DFT results

- tetragonal yttrium oxide fluoride, (100) facet, 3.8-Å-thick slab: LDA (remark: doubtful: it includes the strain energy of another functional's geometry) E<sub>surf</sub> 1.05 J m-2
- CoNiSi<sub>4</sub> (space group I4<sub>1</sub>/amd), (110) facet, 3.8-Å-thick slab: LDA (remark: doubtful: it includes the strain energy of another functional's geometry) E<sub>surf</sub> 1.90 J m-2
- rutile tin(IV) oxide (space group P4<sub>2</sub>/mnm), (100) facet, 9.5-Å-thick slab: PBEsol E<sub>surf</sub> 1.28 J m-2
- CoTiO3 (space group R-3), (0001) surface, 4.6 Å film: SevenNet-0 (machine-learned potential) E<sub>surf</sub> 0.60 J m-2
- B2 CoFe (space group Pm-3m), (110) surface, 6.0 Å film: WC (remark: doubtful: it includes the strain energy of another functional's geometry) E<sub>surf</sub> 2.87 J m-2
- wurtzite gallium monoarsenide, (11-20) facet, 6.0-Å-thick slab: PET-MAD-S 1.6 (machine-learned potential) E<sub>surf</sub> 0.65 J m-2; vs lab value: GaAs (zinc-blende, F-43m): surface energy 0.86 J/m² ((110) face)
- Ni<sub>2</sub>Pd (space group I4/mmm), (101) facet, 5.2-Å-thick slab: MACE-MPA-0 (machine-learned potential) E<sub>surf</sub> 1.90 J m-2
- beta-elemental tin, (110) facet, 12.4-Å-thick slab: PBE (remark: doubtful: it includes the strain energy of another functional's geometry) E<sub>surf</sub> 0.46 J m-2; vs lab value: Sn (I41/amd): mean surface energy 0.685 J/m² (in Sn vapour, wire stretching)
- tungsten diarsenide (WAs<sub>2</sub>) (space group C2/m), (100) facet, 16.0-Å-thick slab: PET-OMat-S (machine-learned potential) E<sub>surf</sub> 1.09 J m-2
- AlCo<sub>2</sub>Cu<sub>2</sub> (space group Imm2), (110) facet, 6.2-Å-thick slab: PET-OMat-S (machine-learned potential) E<sub>surf</sub> 1.54 J m-2
- GeO<sub>4</sub>Si (space group Pmn2<sub>1</sub>), (100) facet, 4.2-Å-thick slab: rigid-ion Morse (force field) E<sub>surf</sub> 2.67 J m-2
- lithium magnesium nitride (LiMgN) (space group P4<sub>2</sub>/mmc), (101) facet, 8.6-Å-thick slab: PET-OMat-S+D3(BJ) (machine-learned potential) E<sub>surf</sub> 1.16 J m-2